When IrSn2 in Fm-3m is calculated with PBEsol with spin–orbit coupling, the plasma energy is 5.4 eV, the root mean square Fermi speed is 0.71 ×10⁶ m/s, the states of both spins at Fermi level is 0.47 per eV per atom, the electron phonon coupling lambda is 0.47, the transport electron phonon coupling is 0.46 and the phonon energy below which half of the transport coupling lies is 13 meV. We ran r²SCAN on Hf2GaC in P63/mmc and found that its plasma energy is 4.3 eV, its root mean square Fermi speed is 0.66 ×10⁶ m/s, its coupling weighted logarithmic mean phonon energy is 16 meV, its coupling weighted root mean square phonon energy is 28 meV, its lambda times mean square phonon energy is 220 meV² and its phonon energy below which half of lambda lies is 16 meV.